Calculated properties

When Mg4BiSe2Cl (I4/mmm, #139) is calculated with r²SCAN, the calculated band gap is 1.3 eV.